We ran PBE on HfTi3 [P4/mmm] (+4.5% shear strain between [110] and [001]) and found that its lowest optical phonon at the zone centre (negative if imaginary) is 95.14 cm⁻¹.